lead magnesium niobate (Pb$_{3}$MgNb$_{2}$O$_{9}$) (#164)
functional: r2SCAN
volume: 13.1 Å³ per atom

ordered As$_{2}$Te$_{1.5}$S$_{1.5}$ (#11)
functional: r2SCAN+rVV10
volume: 25.5 Å³ per atom